Computed values

| formula | space group | system | method | remark | result |
|---|---|---|---|---|---|
| zinc-blende GeSi | F-43m | Cr on Si's site | DD-RSH-CAM | may be too deep; unreliable, as a larger cell changes the relaxation energy greatly; this method missed its lab check on levels | mean phonon energy Eph for capture of a hole by the -1 charge state 25 meV |
| AlSb | - | substitutional carbon on the aluminum site (CAl) | r2SCAN+rVV10 with HSE06 band edges | unreliable, as a larger cell changes the relaxation energy greatly; this method missed its lab check on levels | average phonon energy for electron capture in charge state +1 31 meV |
| diamond cubic Si | Fd-3m | Re on Si's site | hybrid DFT (HSE06) | unreliable, as a larger cell changes the relaxation energy greatly | average phonon energy for electron capture in charge state 0 43 meV |
| zinc-blende BP | F-43m | La on B's site | DD-RSH-CAM | not converged with the cell's size; unreliable, as a larger cell changes the relaxation energy greatly | average phonon energy for electron capture in charge state +1 52 meV |
| alpha-GeSe | - | substitutional tantalum on the germanium site (TaGe) | DD-RSH-CAM | a charge may not be stable; unreliable, as a larger cell changes the relaxation energy greatly | average phonon energy for electron capture in charge state +1 10 meV |
| Ge | - | substitutional selenium atom (SeGe) | r2SCAN with HSE06 band edges | an unsure finite-size correction; unreliable, as a larger cell changes the relaxation energy greatly; this method missed its lab check on levels | mean phonon energy Eph for capture of a hole by the 0 charge state 22 meV |
| GaAs | - | substitutional platinum on the gallium site (PtGa) | r2SCAN with HSE06 band edges | unreliable, as a larger cell changes the relaxation energy greatly | mean phonon energy Eph for capture of a hole by the -1 charge state 20 meV |
| 2H-WS2 | P63/mmc | substitutional palladium on the tungsten site (PdW) | DD-RSH-CAM | unreliable, as a larger cell changes the relaxation energy greatly | average phonon energy for electron capture in charge state 0 22 meV |